Simulation summary

Compound & Case & Theory & Remark & Result \\
\hline
the fcc Rh(111) / about 10 Å of melt-quenched Ti2ON / fcc Rh(111) junction & mean of 3 small samples, listed from the bottom up, close-packed rows parallel, the two leads aligned & r2SCAN + Landauer transport & this method missed its lab check on sharp joins of pure metals; a learned potential made the glass & area-normalized resistance 6.88 fΩ m² \\
twin boundary on the (50-53) plane of WC-type TaN & - & PBEsol + Landauer transport & the same calculation in r2SCAN missed its lab check on pure metals' clean boundaries; a lower structure may exist; sensitive to the cell, as the crystal has few channels & area-normalized resistance 78.1 fΩ m²; mean electron reflectivity 77.1 %; areal Landauer conductance 0.009876 ×10¹⁵ S/m² \\
(31-41) TB in hcp-Hf & - & LAK + Landauer transport & the same calculation in r2SCAN missed its lab check & area-normalized resistance 3.91 fΩ m²; mean electron reflectivity 66.5 %; areal Landauer conductance 0.1702 ×10¹⁵ S/m² \\
the Σ19 (116)[1-10] symmetric tilt grain boundary in fcc Rh & - & LAK + Landauer transport & the same calculation in r2SCAN missed its lab check & area-normalized resistance 0.392 fΩ m² \\
(305)[010] symmetric tilt GB in C11b-structure WSi2 & - & PBEsol + spin-orbit coupling + Landauer transport & the same calculation in r2SCAN missed its lab check on pure metals' clean boundaries; a lower structure may exist; sensitive to the cell, as the crystal has few channels & area-normalized resistance 10.5 fΩ m²; mean electron reflectivity 62.8 %; areal Landauer conductance 0.05952 ×10¹⁵ S/m² \\
Σ5 (670)/(9-20)[001] asymmetric tilt grain boundary in fcc Al & - & LAK + Landauer transport & the same calculation in r2SCAN missed its lab check & area-normalized resistance 0.456 fΩ m²; 1 − T̄ for electrons incident from the (670) grain (T̄ = mean transmission probability) 36.8 %; 1 − T̄ for electrons incident from the (9-20) grain (T̄ = mean transmission probability) 40.4 %; areal Landauer conductance 0.8472 ×10¹⁵ S/m² \\
Σ59 (7-13)[11-2] symmetric tilt grain boundary in fcc Au & - & PBEsol + Landauer transport & the same calculation in r2SCAN missed its lab check; a lower structure may exist & area-normalized resistance 0.257 fΩ m²; mean electron reflectivity 18.6 %; areal Landauer conductance 0.7235 ×10¹⁵ S/m² \\
the (50-51) twin boundary in WC-type MoP & - & LAK + Landauer transport & the same calculation in r2SCAN missed its lab check on pure metals' clean boundaries; a lower structure may exist & area-normalized resistance 2.48 fΩ m²; mean electron reflectivity 59.4 %; areal Landauer conductance 0.2393 ×10¹⁵ S/m² \\
fcc Al(111)/TaN(111)/fcc Al(111) junction with 7 atomic layers of N-terminated rock-salt TaN & stacking sequence from the bottom, 16:13:16 surface-cell match, coherency strain at most 0.5%, relative azimuthal rotation of close-packed rows between neighbours 14° then 14°, untwinned leads of identical orientation & LAK + Landauer transport & the same calculation in r2SCAN missed its lab check on sharp joins of pure metals; an idealized interface; a form of nearly equal energy has another resistance; a layer is distorted or partly rebuilt & area-normalized resistance 13.6 fΩ m²; areal Landauer conductance 0.06963 ×10¹⁵ S/m² \\
Ir2Si-terminated MnP-type IrSi(101) / 7.3 O atoms per nm² / Ir2Si-terminated MnP-type IrSi(101) junction & bottom layer named first, in-plane close-packed rows parallel, upper lead aligned with lower lead & PBEsol + Landauer transport & the same calculation in r2SCAN missed its lab check on sharp joins of pure metals; an idealized interface; may not be converged; a lower structure may exist & area-normalized resistance 11.5 fΩ m²; mean electron reflectivity 74.6 %; areal Landauer conductance 0.06469 ×10¹⁵ S/m² \\
(2 3 1) anti-phase boundary with a 1/2[1 -1 1] shift in CsCl-structured ScAl & - & LAK + Landauer transport & the same calculation in r2SCAN missed its lab check on pure metals' clean boundaries & area-normalized resistance 3.19 fΩ m²; mean electron reflectivity 54.4 %; areal Landauer conductance 0.1704 ×10¹⁵ S/m² \\